{"formula": "dissociative attachment process e + CrO₂Cl → O + CrOCl⁻ in the gas phase", "xc": "ωB97M-V//ωB97X-D3(BJ)", "remark": "not checked against measurements; unsure, as CCSD(T) disagrees; the double hybrid and the other functionals disagree", "thermodynamic threshold (T = 0 K) [eV]": 2.22}